We ran ωB97M-V//r2SCAN+rVV10 on (ethylcyclopentadienyl)(pyrrolyl)ruthenium adsorbed on a full inhibitor layer of acetic acid (bound by AcOH + OH* → C2H3O2* + H2O; 3.4 per nm²) on amorphous SiO₂ surface bearing 4.1 OH groups per nm² (cell footprint 1.45 nm²) (remark: not checked against measurements; one patch of a glass that a learned potential made; the slab has a lower form) and found that its ΔE_ads for the molecularly adsorbed state (negative = stable) is -0.86 eV.
We ran HSE06-D3(BJ)//r2SCAN+rVV10 on tricarbonyl(trimethylenemethane)ruthenium adsorbed on a full inhibitor layer of butanethiol (bound by BuSH + OH* → C4H9S* + H2O; 5.2 per nm²), less one molecule per cell, on amorphous InGaZnO₄ surface bearing 6.9 OH groups per nm² (cell footprint 1.16 nm²) (remark: not checked against measurements; one patch of a glass that a learned potential made; the slab has a lower form) and found that its ΔE_ads for the molecularly adsorbed state (negative = stable) is -0.49 eV.
We ran rev-vdW-DF2//r2SCAN+rVV10 on bis(cyclopentadienyl)ruthenium adsorbed on amorphous WO3 with 4.1 OH per nm² (a model of tungsten's native oxide) (1.46 nm² cell) (remark: not checked against measurements; one patch of a glass that a learned potential made) and found that its ΔE_ads for the molecularly adsorbed state (negative = stable) is -0.88 eV.
When N,N-dimethylaniline adsorbed on bare tungsten(110) (cell footprint 1.13 nm²) is calculated with optB88-vdW//r2SCAN+rVV10 (remark: not checked against measurements), the ΔE_ads for the molecularly adsorbed state (negative = stable) is -2.99 eV.
We ran r2SCAN+rVV10 on bis(ethylcyclopentadienyl)ruthenium adsorbed on a full inhibitor layer of CF3COOH (bound by CF3COOH → C2O2F3* + ½ H2; 6.3 per nm²) on bare ruthenium(0001) (cell footprint 1.57 nm²) (remark: not checked against measurements) and found that its ΔE_ads for the molecularly adsorbed state (negative = stable) is -0.85 eV.
When tricarbonyl(trimethylenemethane)ruthenium adsorbed on a full inhibitor layer of pivalic acid (bound by tBuCOOH → C5H9O2* + ½ H2; 3.9 per nm²) on clean (100) surface of TiN (cell footprint 1.78 nm²) is calculated with r2SCAN+rVV10 (remark: not checked against measurements; its electronic state is in doubt; the reference layer relaxed to a lower form), the ΔE_ads for the molecularly adsorbed state (negative = stable) is -0.38 eV.
When HfCl4 adsorbed on a full inhibitor layer of butanal (bound by butanal → C4H8O*; 0.9 per nm²) on amorphous Si₃N₄ with 4.3 NH₂ and 4.3 NH per 100 Å² of surface (cell footprint 1.16 nm²) is calculated with rev-vdW-DF2//r2SCAN+rVV10 (remark: not checked against measurements; one patch of a glass that a learned potential made; the slab has a lower form), the ΔE_ads for the molecularly adsorbed state (negative = stable) is -1.64 eV.
When trichloro(cyclopentadienyl)hafnium adsorbed on a full inhibitor layer of acetylacetone (enol) (bound by Hacac → C5H7O2* + ½ H2; 2.7 per nm²) on bare copper(111) (cell footprint 1.48 nm²) is calculated with optB88-vdW//r2SCAN+rVV10 (remark: not checked against measurements; it binds more strongly between the inhibitors; the inhibitors move aside, over an unknown barrier), the ΔE_ads for the molecularly adsorbed state (negative = stable) is -0.81 eV.
When bis(ethylcyclopentadienyl)ruthenium adsorbed on a full inhibitor layer of butylphosphonic acid (bound by BuPO3H2 + OH* → PC4H10O3* + H2O; 3.3 per nm²) on amorphous HfO₂ surface bearing 6.7 OH groups per nm² (cell footprint 1.19 nm²) is calculated with r2SCAN+rVV10 (remark: not checked against measurements; one patch of a glass that a learned potential made), the ΔE_ads for the molecularly adsorbed state (negative = stable) is -0.79 eV.
When tetrakis(tert-butoxo)hafnium adsorbed on amorphous TiO₂ surface bearing 4.1 OH groups per nm² (cell footprint 1.46 nm²) is calculated with rev-vdW-DF2//r2SCAN+rVV10 (remark: not checked against measurements; crowded by its periodic images; one patch of a glass that a learned potential made), the ΔE_ads for the molecularly adsorbed state (negative = stable) is -2.01 eV.
We ran rev-vdW-DF2//r2SCAN+rVV10 on MoCl5 adsorbed on a full inhibitor layer of methanethiol (bound by MeSH → CH3S* + ½ H2; 7.8 per nm²), less one molecule per cell, on bare molybdenum(110) (cell footprint 1.54 nm²) (remark: not checked against measurements; the adsorbed precursor is ionized, so this holds only at about one per cell) and found that its ΔE_ads for the molecularly adsorbed state (negative = stable) is -2.06 eV.
We ran rev-vdW-DF2//r2SCAN+rVV10 on MoCl5 adsorbed on a full inhibitor layer of HCOOH (bound by HCOOH + OH* → CHO2* + H2O; 4.5 per nm²), less one molecule per cell, on amorphous Al₂O₃ surface bearing 7.2 OH groups per nm² (cell footprint 1.11 nm²) (remark: not checked against measurements; one patch of a glass that a learned potential made; the slab has a lower form) and found that its ΔE_ads for the molecularly adsorbed state (negative = stable) is -1.30 eV.